Simulation summary

Compound & Symmetry & Functional & Result \\
\hline
Ba2SbI & No. 166 & r2SCAN+rVV10 & net magnetic moment 0.00 μB/atom \\
SrLa8MgSi6O26 & No. 143 & r²SCAN & formation energy -3.52 eV/atom \\